| formula | symmetry | system | theory | median mean free path of heat-carrying phonons [nm] | median speed of heat-carrying phonons [km/s] | median τ<sub>ph</sub> (heat carriers) [ps] |
|---|---|---|---|---|---|---|
| half-Heusler ScNiSb | - | at 300 K | DFT (r2SCAN) | 45 | 2.9 | 17 |
| scheelite-type YVO<sub>4</sub> | - | at 300 K | DFT (r2SCAN) | 25 | 3.4 | 6.1 |
| CaZn<sub>2</sub>P<sub>2</sub> | P-3m1 | at 600 K | DFT (r2SCAN) | 22 | 3.1 | 6.7 |
| defect chalcopyrite CoGa<sub>2</sub>S<sub>4</sub> | - | at 300 K | DFT (r2SCAN) | 160 | 2.8 | 48 |
| GdBi<sub>2</sub>O<sub>4</sub>Cl | P4/mmm | at 300 K | DFT (r2SCAN) | 24 | 2.1 | 12 |
| Pa<sub>6</sub>NpN<sub>12</sub> | R-3 | at 600 K | DFT (r2SCAN) | 32 | 2.9 | 11 |
| AlAsO<sub>3</sub> | R-3 | at 600 K | r2SCAN+rVV10 | 60 | 4.6 | 10 |
| clinopyroxene MgGeO3 | C2/c | at 600 K | DFT (r2SCAN) | 28 | 3.9 | 6.7 |